Simulation summary

Mo segregated to the coincidence interface between Cu(111) and N-terminated wurtzite AlN(000-1) (on the most loosely packed Cu site, 0.72 nm²/solute, 13:9 matched surface cells, rotated 13.9°, AlN strained by -2.2%/-2.2%) was studied in r2SCAN meta-GGA (remark: not checked against measurements; an idealized interface, with no sites tried inside the AlN; the cell's two interfaces act on each other across the thin layer), where its segregation energy ΔE_seg from a bulk Cu substitutional site (negative if bound) equals -0.38 eV.
Within r2SCAN meta-GGA, Li at the coincidence-site interface formed by joining Cu(111) to Ru(0001) (area per solute 0.72 nm², surface cell ratio 13:12, relative rotation 16.1°, residual Ru strain -2.7% / -2.7%) (remark: not checked against measurements; an idealized interface, with no sites tried inside the Ru) is found to have a segregation energy at the most stable site, relative to a substitutional site in bulk Cu (negative = favorable segregation) of -0.15 eV.
interfacial Au in the coincidence cell of Cu(111) on Ta-terminated trigonal Ta2N(0001) (solute replacing Cu, d = 3.2 Å from the interface plane, solute density 1/0.72 nm⁻², coincidence cell 13:9, twist 13.9°, ε(Ta2N) = -1.2%, -1.2%) was studied in r2SCAN meta-GGA (remark: not checked against measurements; an idealized interface, with no sites tried inside the Ta2N), where its segregation energy ΔE_seg from a bulk Cu substitutional site (negative if bound) equals -0.10 eV.
Within r2SCAN meta-GGA, Zr at the Cu Σ11 (332) symmetric tilt GB with [1-10] tilt axis (fcc) (substitutional at the most compressed Cu site, one solute per 1.20 nm²) (remark: this method missed its lab check) is found to have a segregation energy ΔE_seg from a bulk Cu substitutional site (negative if bound) of -0.07 eV.
Mo at the Cu(111)/bcc Ta(110) coincidence interface (area per solute 0.78 nm², surface cell ratio 14:10, relative rotation 10.2°, residual Ta strain 3.1% / -2.7%) was studied in RPBE (remark: not checked against measurements; an idealized interface, with no sites tried inside the Ta), where its segregation energy at the most stable site, relative to a substitutional site in bulk Cu (negative = favorable segregation) equals -1.14 eV.
Within r2SCAN meta-GGA, F at the Cu(111)/TaN(0001) coincidence interface with N-terminated WC-type TaN (most stable interstitial site, one solute atom per 0.66 nm², matched at 4:3 surface cells, rotated by 30°, TaN strained by -0.6% and -0.6%) (remark: not checked against measurements; an idealized interface, with no sites tried inside the TaN) is found to have a segregation energy ΔE_seg from a bulk Cu substitutional site (negative if bound) of 0.74 eV.
Ta at the coincidence interface of Cu(111) with Ti(0001) (substituting on the most open Cu site, one solute atom per 0.66 nm², matched at 4:3 surface cells, rotated by 30°, Ti strained by -0.6% and -0.6%) was studied in r2SCAN meta-GGA (remark: not checked against measurements; an idealized interface, with no sites tried inside the Ti), where its segregation energy ΔE_seg from a bulk Cu substitutional site (negative if bound) equals -0.41 eV.
V segregant at the N-terminated Cu(111)/TiN(111) coincidence interface (0.66 nm² of interface per solute atom, surface cell ratio 4:3, relative rotation 30°, residual TiN strain -2.4% / -2.4%) was studied in r2SCAN meta-GGA (remark: not checked against measurements; an idealized interface, with no sites tried inside the TiN; the two sides sheared, so it depends on the coverage), where its segregation energy at the most stable site, relative to a substitutional site in bulk Cu (negative = favorable segregation) equals -2.06 eV.